According to r²SCAN, silicon contacted by amorphous Ti₀.₆₂Si₀.₃₈ (sample 1) with In in place of Si at site 1 of plane 2 (4 neighboring Si atoms) has a volume added by the dopant of 7.79 Å³, an energy left once the dopant is taken out of 0.0013 eV and a volume change left once the dopant is taken out, in size of 0.24 Å³.